First-principles data

We ran AK13 on Ti3Pt2NiSi3 in P3m1, no. 156 (remark: doubtful) and found that its hole effective mass (harmonic mean over directions) is 0.979 m_e.
When a two-dimensional structure of ordered MoS1.5Te0.5 is calculated with LDA (VWN), the hole effective mass (harmonic mean over directions) is 3.784 m_e.
We ran rVV10 on C4H12Br4FeP in F-43m, no. 216 (at 2 GPa) and found that its hole effective mass (harmonic mean over directions) is 0.854 m_e and its maximum site-projected spin moment is 3.640 Bohr magnetons.
When MgZnHg2Te4 in I-42m is calculated with MGGAC, the hole effective mass (harmonic mean over directions) is 0.286 m_e.